At the r²SCAN level, the Heusler Co2MnSb (331) surface (Fm-3m, no. 225) shows a surface energy of 1.8 J/m2.
At the r²SCAN level, the (0001) surface of BaAl2Si2O8 (P-3) (remark: may be polar) shows a surface energy of 2.1 J/m2.
According to r²SCAN, the (110) surface of monoclinic BaIrO3 (C2/m) has a surface energy of 1.0 J/m2.
According to r²SCAN, the Ti2Pt (210) surface (Fd-3m, no. 227) has a surface energy of 2.3 J/m2.